Computed values

Within DFT (r2SCAN), Gd8W7Mo5O48 [P1] is found to have a formation energy of -2.75 eV/atom.

Al6 Mg5 O14 [C2/m] was studied in DFT (r2SCAN), where its bulk modulus equals 178 GPa.

Within r2SCAN+rVV10, Ca1 O5 Si1 Ti1 [C2/c] is found to have a formation energy of -3.38 eV/atom. In experiments on Ca1 O5 Si1 Ti1 (sphene), the formation enthalpy is -2603.3 kJ/mol (298 K).

Ge3 Lu2 O9 [P2$_{1}$3] (compare: mixture) was studied in RPBE, where its volume in RPBE equals 16.22 Å³ per atom and its formation energy in RPBE equals -2.194 eV per atom.